Calculated properties

According to r2SCAN, Mn2Pt5Zn (Pbam) has a density of states within about 0.4 eV of the Fermi level of 0.418 states/eV per atom, a spin polarisation near the Fermi level of 25.59 % and a largest spin moment on one atom of 4.130 μB.